Simulation summary

We ran r2SCAN on the (1 2 1) face of Mn2SiS4 olivine and found that its surface formation energy is 0.5 J m-2.
We ran r2SCAN on RhZr7Ge8O32 (P1) (remark: the magnetic order is undecided) and found that its site magnetic moment (max.) is 0.55 Bohr magnetons, its spontaneous magnetization is 0.02 T and its energy change from FM to the most stable non-FM ordering is 0.0 meV per magnetic atom.